| crystal | space group | case | theory | remark | result |
|---|---|---|---|---|---|
| ordered Sn0.25Si0.75C | P-43m | - | DFT (PBE) | - | direction-averaged hole mass mh (harmonic mean) 0.605 mₑ; G_VRH 146.8 GPa; polycrystalline Young's modulus (Hill) 348.8 GPa; ω_max(Γ) of the simulation cell 771.7 cm⁻¹; ΔE_mix vs. F-43m SiC and F-43m SnC 97.88 meV/atom; Poisson's ratio from the Hill-averaged bulk and shear moduli 0.188 |
| ordered Sr0.5Ca0.5Au2O4 | I-4 | - | revPBE | doubtful | direction-averaged hole mass mh (harmonic mean) 3.889 mₑ |
| ordered SnS0.5Se0.5 | Amm2 | - | r2SCAN+rVV10 | - | direction-averaged hole mass mh (harmonic mean) 0.106 mₑ |
| ScTaO4 | Pc | - | DFT (PBE) | - | direction-averaged hole mass mh (harmonic mean) 2.622 mₑ |
| Ga2AlP2As | P3m1 | - | PBE+D3 | - | direction-averaged hole mass mh (harmonic mean) 0.233 mₑ |
| rock-salt SrSe | Fm-3m | - | DFT-LDA | - | direction-averaged hole mass mh (harmonic mean) 0.378 mₑ |
| yttrium indium aluminum nitride YInAl10N12 | P-1 | - | LAK | doubtful | direction-averaged hole mass mh (harmonic mean) 0.657 mₑ |
| ordered Hf0.5Zr0.5Si0.5Ge0.5O4 | I-4 | - | DFT (PBE) | - | direction-averaged hole mass mh (harmonic mean) 1.536 mₑ; ω_max(Γ) of the simulation cell 820.8 cm⁻¹; ΔE_mix vs. I-4 HfZrGe2O8 and I-4 HfZrSi2O8 4.960 meV/atom |
| ordered AlP0.2As0.6Sb0.2 | R3m | - | DFT-LDA | - | direction-averaged hole mass mh (harmonic mean) 0.265 mₑ |
| rock-salt BaO | Fm-3m | - | PW91 | - | direction-averaged hole mass mh (harmonic mean) 1.035 mₑ |
| MnP2SnS6 | - | 2D form | DFT-LDA | - | direction-averaged hole mass mh (harmonic mean) 0.804 mₑ; maximum local spin moment 4.044 μ_B |
| Ge2SSe | Pm | - | rev-vdW-DF2 | - | direction-averaged hole mass mh (harmonic mean) 0.481 mₑ |
| ordered Ba0.5Sr0.5SnO2 | P21 | - | DFT (PBEsol) | doubtful | direction-averaged hole mass mh (harmonic mean) 0.993 mₑ |
| WSTe | P-3m1 | 2D form, number of layers: 2 | DFT (PBE) | - | direction-averaged hole mass mh (harmonic mean) 0.455 mₑ |
| ordered HfSnS1.5Se2.5 | Cm | - | r2SCAN+rVV10 | doubtful | direction-averaged hole mass mh (harmonic mean) 0.628 mₑ |
| 2H-SnS2 | - | - | GLLB-SC | - | direction-averaged hole mass mh (harmonic mean) 0.768 mₑ |
| ZrAsBr | P3m1 | sheet, 1 layer | PBE+D3(BJ) | doubtful | direction-averaged hole mass mh (harmonic mean) 0.735 mₑ |
| ordered BiSbS0.5Te2.5 | Pm | - | PBE+D3 | doubtful: the gap is so narrow that the bands may be inverted | direction-averaged hole mass mh (harmonic mean) 0.094 mₑ |
| ordered Sn0.5Ge0.5S0.5Se0.5 | P21/m | - | DFT-LDA | - | direction-averaged hole mass mh (harmonic mean) 0.262 mₑ |
| BAs | P3m1 | 2D form, number of layers: 2 | rev-vdW-DF2 | doubtful | direction-averaged hole mass mh (harmonic mean) 0.341 mₑ |
| ordered Al0.5In0.5GaO3 | R3 | - | DFT (PBE) | doubtful | direction-averaged hole mass mh (harmonic mean) 1.619 mₑ |
| ordered Mg0.25Cd0.25Zn0.5O | Amm2 | - | DFT (PBEsol) | - | direction-averaged hole mass mh (harmonic mean) 0.481 mₑ; G_VRH 27.03 GPa; polycrystalline Young's modulus (Hill) 75.13 GPa; ω_max(Γ) of the simulation cell 574.7 cm⁻¹; ΔE_mix vs. Cmmm MgZnO2 and Cmmm CdZnO2 16.01 meV/atom; Poisson's ratio from the Hill-averaged bulk and shear moduli 0.389 |
| ordered In0.5Ga0.5Se | P63mc | 2D form, 1L | optB88-vdW | doubtful | direction-averaged hole mass mh (harmonic mean) 3.111 mₑ |
| 3R-MoS2 | - | 2D form, 1L | PBE+D3(BJ) | - | direction-averaged hole mass mh (harmonic mean) 0.584 mₑ |